* unsupported (100) nanosheet comprising 6 cationic layers of orthorhombic Pca21-Hf0.5Zr0.5O2, polar axis c, Hf and Zr in alternate planes, 1×2 cell, bare, doped with 1 La for Hf and 1 F for O per 51 Å² cell, dopants in the outermost cation layer at the face with the lower vacuum level before doping: r2SCAN+rVV10 (remark: not checked against measurements; the doped film is only metastable) mean effective coordination number of La 4.0, mean bond length of La 2.312 Å, mean Bader charge of La 2.20 e, mean number of cations bound to F 2, mean bond length of F 2.290 Å, mean Bader charge of F -0.79 e
* Ge, Ag at a substitutional site (AgGe), at the measured lattice, charge -2, spin 1/2, about Cs symmetry, nucleus: Ge with 4 Ge at 2.44 to 2.46 Å, 2.44 Å from the atom with the most spin, mean of 2 alike: r2SCAN on HSE06 geometries (remark: probably depends on the cell's size; sensitive to the k-mesh; the isotropic part lacks core polarization) isotropic ⁷³Ge hyperfine coupling a -7.72 MHz, axial ⁷³Ge hyperfine coupling b (A∥ = a + 2b) -1.38 MHz
* bare hexagonal La2O3(0001), etch step HCl(g) → Cl (on 2 La) + H (on 1 O), with the surface's La-O formed (HCl splitting its H-Cl bond, starting over La and O), simulation box with 1.20 nm² in-plane area: HSE06-D3(BJ)//r2SCAN+rVV10 calculated gap of the thin slab with its surface states (before the step) 5.38 eV, highest occupied level of the slab (before the step, relative to vacuum) -6.45 eV, lowest unoccupied level of the slab (before the step, relative to vacuum) -1.07 eV, calculated gap of the thin slab with its surface states (with the products adsorbed) 5.21 eV
* O vacancy close to the interface of polar 4H-SiC surfaces with nitrided SiO2, 0.6 Å into the amorphous SiO2 from interface 2, the C face, (000-1), of 4H-SiC against nitrided SiO2, total charge 0, reaction: Si-C + H2 → Si-H + H-C: r2SCAN+rVV10 + transition-state theory with a kT/h prefactor (remark: one path at one site in one model; may include a change elsewhere in the stack; the reactants have a lower arrangement; not checked against measurements) log10 of the zero-point-corrected forward rate per second (at 125 °C) -12.3, log10 of the zero-point-corrected forward rate per second (at 400 °C) -1.8
* gaseous SiHMe(OEt)2, name: diethoxy(methyl)silane (DEMS): binary-encounter-Bethe (BEB) theory on G0W0 levels//ωB97X-D3(BJ) (remark: this method missed its lab check) peak total electron-impact ionization cross section 21.5 Å²
* ferroelectric Pca2_1 Hf0.5Zr0.5O2(111) film sandwiched between Ru(0001) electrodes under short-circuit conditions, 6 cation planes thick, ordered alloy, hcp Ru strained to fit the film, abrupt single-domain model, polarization counted from cubic fluorite, with Mo in place of all the outermost cations and 1 O added for each outermost cation at its top interface, polarized away from the top interface: RPBE on r2SCAN+rVV10 geometries (remark: not checked against measurements) out-of-plane electric field in the film (negative if it opposes the polarization) -2.5 MV/cm
* reaction Al(EtCp)Cl* → Al(EtCp)* + Cl* on Al/Ir-terminated IrAl(110): harmonic transition-state theory on optB88-vdW//rev-vdW-DF2 (remark: the same calculation in rev-vdW-DF2 missed its lab check on barriers; an adsorbate's ring lies on the surface, and has nearly left its metal) log10 of the forward rate constant in s⁻¹ (200 °C) -0.5, log10 of the forward rate constant in s⁻¹ (300 °C) 1.7, log10 of the forward rate constant in s⁻¹ (400 °C) 3.2
* BAs (F-43m) with 3.12% of the As atoms replaced by Si (1.1×10²¹ cm⁻³), periodic charge-neutral doping, pristine r2SCAN lattice constants, SOC not included: HSE06 on r2SCAN geometries (remark: not checked against measurements) Fermi level below the valence band edge 0.380 eV, Fermi level below the conduction band edge 2.117 eV